First-principles data

ZrSSe in P2/m was studied in HSE06+D3, where its lattice constant a equals 6.186 Å, its lattice constant b equals 3.718 Å, its lattice constant c equals 6.428 Å, its density equals 4.545 g/cm³, its mean distance to the nearest neighbour equals 2.598 Å and its β of the conventional cell equals 91.22 °.